[r2SCAN+D4] tetragonal vanadyl arsenate (P4/n, #85): shear modulus = 43 GPa, elastic modulus (E) = 100 GPa